Calculated properties

We ran r2SCAN on Ta substituting for Ge in thortveitite-type In2Ge2O7 [C2/m] (1 in 8) and found that its energy of substitution is -2.89 eV.
We ran HSE06 on V2Ni3(001) [Cmcm, #63] (6.1-Å-thick slab) and found that its total magnetic moment per atom is 0.87 μB per atom.
We ran vdW-DF3-opt2 on Sr3V2O8 [R-3m, #166] (remark: doubtful) and found that its hole conductivity effective mass (directional harmonic mean) is 2.179 m0.
We ran PBEsol on Cr(Zn) in ZnTe [F-43m, #216] (on 1 of 16 sublattice sites) and found that its net spin magnetic moment per cell is 4 μ_B and its maximum atom-resolved spin moment is 3.606 μ_B.
We ran r²SCAN+SOC on Ba2CuN2 [I4/mmm] and found that its average volume per atom is 21.3 Å³/atom.
When Sn5HgSe6 [C2/m, #12] is calculated with LDA, the average DOS within approximately ±0.4 eV of the Fermi level is 0.270 states/eV per atom.
We ran HSE06 on Bi3Te2Se2(001) [C2/m, #12] (14.8-Å-thick slab) (remark: doubtful: it includes the strain energy of another functional's geometry) and found that its surface formation energy is 0.13 J/m^2.
When CsAcS2(11-20) [R3m, #160] (6.6-Å-thick slab) is calculated with HSE06, the calculated bandgap is 2.79 eV.
When H(O) in spinel Ni2GeO4 (on 1 of 16 sublattice sites) is calculated with r²SCANh, the calculated maximum gap around the Fermi energy is 2.075 eV, the calculated gap between the highest occupied and lowest unoccupied levels is 2.075 eV, the net spin magnetic moment per cell is 15 μ_B and the maximum atom-resolved spin moment is 1.728 μ_B.
When Cd substituting for Sc in Na3ScF6 [P21/c] (1 in 4) is calculated with HSEsol, the calculated maximum gap around the Fermi energy is 6.872 eV, the calculated gap between the highest occupied and lowest unoccupied levels is 0.560 eV, the net spin magnetic moment per cell is 1 μ_B and the maximum atom-resolved spin moment is 0.251 μ_B.
We ran r²SCAN+rVV10+SOC on Zn5SSe3Te(11-20) [R3m, #160] (4.0-Å-thick slab) (remark: doubtful: it includes the strain energy of another functional's geometry) and found that its surface formation energy is 0.40 J/m^2.
We ran SOGGA11 on CuGeF6 [P-1, #2] and found that its maximum atom-resolved spin moment is 0.764 μ_B.
When S(Se) in MgCdZn2Se4 [I-42m, #121] (on 1 of 16 sublattice sites) is calculated with r²SCAN+D4, the energy of substitution is -0.33 eV.
When a (110) slab of CaSnO3 (thickness t ≈ 12 Å (ordered-cell indices), Pb substitution at the outermost Ca sites) is calculated with LDA, the calculated lowest direct band-gap energy E_dir is 2.224 eV.
When HfTa2Rh3Zn6 [Cmm2, #35] is calculated with HSE06, the average DOS within approximately ±0.4 eV of the Fermi level is 0.334 states/eV per atom and the enthalpy of mixing ΔH_mix from the P4mm end members TaRhZn2 and HfRhZn2 is 11.16 meV per atom.
We ran vdW-DF3-opt2 on TaRh(001) [Pmma, #51] (14.3-Å-thick slab) (remark: doubtful: it includes the strain energy of another functional's geometry) and found that its surface formation energy is 2.71 J/m^2.
When Y2CoNiSn [Pm] is calculated with MS-B86bl, the average DOS within approximately ±0.4 eV of the Fermi level is 0.850 states/eV per atom.
We ran PBEsol on MnPd4Al5(110) [P4/mmm, #123] (6.4-Å-thick slab) and found that its total magnetic moment per atom is 0.27 μB per atom.
We ran WC on F(O) (next to 5 Li and 1 Ru) in Li3RuO4 [P2/c, #13] (on 1 of 16 sublattice sites) (remark: doubtful) and found that its calculated maximum gap around the Fermi energy is 0.290 eV.
We ran PBEsol on CoCu2Al(11-20) [R3m, #160] (3.9-Å-thick slab) and found that its average DOS within approximately ±0.2 eV of the Fermi level is 0.829 states/eV per atom, its spin polarisation of the electronic states near the Fermi level is -31.12 % and its maximum atom-resolved spin moment is 1.578 μ_B.
We ran HSE06 on Mg3Y3PdGa2 [P31m, #157] and found that its average DOS within approximately ±0.4 eV of the Fermi level is 0.574 states/eV per atom.
We ran rMGGAC on Cr4Al(110) [I4/m, #87] (18.1-Å-thick slab) and found that its work function Φ is 3.90 eV.
When AlBiS2(110) [P2/c, #13] (9.6-Å-thick slab) is calculated with r2SCAN, the surface formation energy is 0.53 J/m^2.
We ran MACE-MPA-0 (machine-learned potential) on LaAuZnAs2 [P3m1, #156] (remark: without LO-TO splitting) and found that its highest phonon wavenumber at q = 0 (without LO–TO splitting) is 177 1/cm.
We ran HSE06 on CdZn4Se2Te3(010) [Cm, #8] (8.5-Å-thick slab) and found that its calculated bandgap is 2.56 eV.
We ran HSE06 on neutral V(Cd) (site 1 of 2) in CdO [Pmmn, #59] (in the cadmium-rich limit, using a cell of 24 atoms) (remark: doubtful: it includes the strain energy of another functional's geometry) and found that its defect formation energy is 5.58 eV.
When HfZrSn [P4/nmm] is calculated with r2SCAN, the average volume per atom is 22.7 Å³/atom.
We ran BEEF-vdW on neutral V(Lu) in LuAg4 [C2/m, #12] (supercell size: 30 atoms) and found that its average DOS within approximately ±0.4 eV of the Fermi level is 0.352 states/eV per atom.
We ran PBEsol on neutral V(Sn) in YAu4Sn [P4/mmm, #123] (24-atom host supercell, chemical potentials taken from the elemental phases) and found that its defect formation energy is 1.35 eV.
We ran HSE06 on BaAgBiS3(010) [P2_1/m, #11] (8.2-Å-thick slab) and found that its surface formation energy is 0.39 J/m^2.
When Co2Pt2Ni7(110) [C2/m, #12] (9.7-Å-thick slab) is calculated with r2SCAN, the work function Φ is 4.46 eV.
When Pb4SSe2Te(110) [P4/mmm, #123] (15.4-Å-thick slab) is calculated with HSE06, the calculated bandgap is 0.83 eV.